[r²SCAN+rVV10] tetragonal Li₃MnPS (P4/nmm, No. 129): density = 2.44 g/cm³, energy above competing phases = 2 meV/atom, cohesive energy = 3.62 eV/atom
[r²SCAN+rVV10] monoclinic arsenenic acid (HAsO₃) (Cm, No. 8): density = 4.32 g/cm³, energy above competing phases = 32 meV/atom, cohesive energy = 3.98 eV/atom
[r²SCAN+rVV10] trigonal sodium yttrium oxide (NaYO₂) (P3m1, No. 156): density = 4.36 g/cm³, energy above competing phases = 28 meV/atom, cohesive energy = 5.86 eV/atom
[r²SCAN+rVV10] orthorhombic ordered SrMnSb₀.₅As₁.₅ (Imm2, No. 44): density = 5.45 g/cm³